Within LAK, HfTi₂ZrSi₄ (Pmmm) is found to have a density of states within about 0.2 eV of the Fermi energy of 0.478 states/eV per atom.